Crystal; Symmetry; Theory; Magnetization M [μ_B/atom]
trigonal PuSe3Th2; P-3m1, no. 164; r2SCAN+rVV10; 0.00
Rb2Ce2HfS6; C2/m; r2SCAN+rVV10; 0.18
V3SIBr6; Cm; r2SCAN+U+rVV10; 0.55
Sc2VAuN; P4/mmm; r2SCAN; 0.00
Ag4PuF10; I4/m; r2SCAN+U; 0.13
orthorhombic Ce5P4S; Immm, no. 71; r2SCAN; 0.50
orthorhombic CrRhV6; Cmmm, no. 65; r2SCAN; 0.00
hexagonal CoSb2Ti6; P-62m, no. 189; r2SCAN; 0.00
monoclinic PuSe4Tl4; C2/m, no. 12; r2SCAN+rVV10; 0.44
Pd3Pt3Au2; C2/m; r2SCAN; 0.07
Ti6NiGe2; P-62m; r2SCAN; 0.00
cubic Ni4PtSc; F-43m, no. 216; r2SCAN; 0.32
CuMn2(PO4)2; P-1; r2SCAN+U; 0.69
tetragonal Cu2EuF8Pb; I422, no. 97; r2SCAN; 0.42
trigonal Cl8Mn2PbRb; P-3, no. 147; r2SCAN+U+rVV10; 0.75
monoclinic BiCa2CrO6; P21/m, no. 11; r2SCAN+U; 0.00
Sr2AgUS5; Cmc21; r2SCAN+rVV10; 0.00
orthorhombic CoNpO8Pb2; Cmmm, no. 65; r2SCAN; 0.00
orthorhombic Co5NiPt6; Immm, no. 71; r2SCAN; 1.13
monoclinic Br4Cl2TcTl2; C2/m, no. 12; r2SCAN+rVV10; 0.00
triclinic CoCrF6K; P-1, no. 2; r2SCAN+U; 0.00
monoclinic Cu5F14Sr2; C2/c, no. 15; r2SCAN+U; 0.00
MnPa6Cl15; Fmm2; r2SCAN+U+rVV10; 0.09
Hf3Zr3VBi2; P-62m; r2SCAN; 0.12
rhombohedral Cs4Te8UY3; R-3m, no. 166; r2SCAN+rVV10; 0.19
tetragonal Cr5MoV4; P4/mmm, no. 123; r2SCAN; 0.28
PuCuIn5; P4/mmm; r2SCAN; 0.00
cubic FeSi64; P-43m, no. 215; r2SCAN; 0.00
monoclinic AgBr5Pd; C2/c, no. 15; r2SCAN+rVV10; 0.00
monoclinic Fe2La2NSi2; C2/m, no. 12; r2SCAN; 0.00
monoclinic Ag2F8GaSr; P2/m, no. 10; r2SCAN; 0.08
PuBr2Cl4; C2/m; r2SCAN+rVV10; 0.57